First-principles data

r²SCAN predicts that Ag1 Pt4 Se8 in F4̄3m has a nearest-neighbour Pt–Se distance of 2.51 Å and a nearest-neighbour Ag–Se distance of 2.58 Å.

r²SCAN predicts that Mn1 Mo4 Nb5 in P4/mmm has a nearest-neighbour Nb–Mn distance of 2.76 Å and a nearest-neighbour Nb–Mo distance of 2.76 Å.

r²SCAN predicts that K1 O5 Te1 V1 in P2₁/c has a nearest-neighbour V–O distance of 1.63 Å, a nearest-neighbour Te–O distance of 1.89 Å and a nearest-neighbour K–O distance of 2.64 Å.

r²SCAN predicts that Eu2 O7 Ta2 in Cmcm has a nearest-neighbour Ta–O distance of 1.90 Å and a nearest-neighbour Eu–O distance of 2.47 Å.